formula; symmetry; case; observed; theory; remark; result
BiSb7; R3m; -; -; PET-OMAD-S (machine-learned potential); -; ΔH_f 0.00 eV/atom
YCo2Ge2; P4/nmm; (1 0 0) face, 4.0 Å thin film; -; DFT-LDA; -; vacuum work function 4.39 eV
Sc4Ir2In; R-3m; Pt-for-Ir substitution (Pt_{Ir}), 1 out of 8; -; DFT (PBEsol); -; N(E) within ~0.4 eV of E_F 0.612 states/eV per atom
Ag2ZnGeSe3Te; Amm2; -; -; SCAN+rVV10; doubtful: it includes the strain energy of another functional's geometry; ΔH_f -0.21 eV/atom
CoNi4; R-3m; (10-11) surface, 8.5 Å film; -; DFT (PBEsol); -; E_surf 2.76 J/m^2
Hf3Rh2NiGa3; P-62m; (10-10) face, 18.4 Å thin film; -; HSE06 hybrid DFT; -; calculated band gap E_g 0.00 eV
MnCo2Ge; I4/mmm; -; MnCo2Ge (L21, Fm-3m): ordered moment = 3.6 μB (for Mn); HSE06 hybrid DFT; -; "N(E) within ~0.4 eV of E_F 0.474 states/eV per atom; DOS spin polarization near E_F -30.57 %; highest spin moment of any atom 3.653 Bohr magnetons"
ZrTaC2; P4/nmm; -; -; r2SCAN meta-GGA; -; atomic volume 12.0 Å^3/atom